Computed values

When the product complex of the gas-phase ligand exchange Hf(N(CH3)2)4 + Si2H6 → HfH(N(CH3)2)3 + CH3N(CH3)SiH2SiH3 (singlet) is calculated with ωB97X-D3(BJ), the Si-N distance (bond that the reaction forms) is 1.82 Å and the Si-N Mayer bond order (bond that the reaction forms) is 0.84. We ran ωB97X-D3(BJ) on an intermediate of the gas-phase ligand exchange Co(Me-amd)2 + SiH2Cl2 → Co(Me-amd)Cl + SiH2ClN(C(CH3)(NCH3))(CH3) (quartet, with both the old and the new bonds; Me-amd: N,N'-dimethylacetamidinate) and found that its Si-N distance (bond that the reaction forms) is 1.89 Å and its Si-N Mayer bond order (bond that the reaction forms) is 0.83.